{"formula": "monoclinic GaZnLuO4", "sg": "P2_1/c", "xc": "DFT-HSE06", "V/N [Å^3/atom]": 12.0}
{"formula": "Ca3LaAsTe2Se", "sg": "R3m", "xc": "r2SCAN+rVV10", "V/N [Å^3/atom]": 29.8}
{"formula": "orthorhombic ZrInAgSe2S2", "sg": "Imma", "xc": "DFT-r2SCAN", "V/N [Å^3/atom]": 24.2}
{"formula": "cubic Zn4Te3Se", "sg": "P-43m", "xc": "r2SCAN+rVV10", "V/N [Å^3/atom]": 26.7}
{"formula": "tetragonal Ni5Ge3", "sg": "I4/mmm", "xc": "DFT-r2SCAN", "V/N [Å^3/atom]": 11.8}
{"formula": "rhombohedral Ga2HfMgSc2B7", "sg": "R-3m", "xc": "DFT-r2SCAN", "V/N [Å^3/atom]": 11.5}
{"formula": "BeSiB2P4", "sg": "I-4", "xc": "DFT-r2SCAN", "V/N [Å^3/atom]": 14.0}
{"formula": "monoclinic Hf2GeO6", "sg": "C2/c", "xc": "PBE0", "V/N [Å^3/atom]": 10.8}
{"formula": "Cs2PdTe2", "sg": "Immm", "xc": "r2SCAN+rVV10", "V/N [Å^3/atom]": 37.8}
{"formula": "monoclinic AlCuPt4", "sg": "Cm", "xc": "DFT (LDA)", "V/N [Å^3/atom]": 13.9}
{"formula": "rhombohedral Sn2Pd2Ir2Hf4SbAs", "sg": "R3m", "xc": "DFT-r2SCAN", "V/N [Å^3/atom]": 20.5}
{"formula": "hexagonal HfTm2Sb6", "sg": "P-62m", "xc": "DFT-PBEsol", "V/N [Å^3/atom]": 25.2}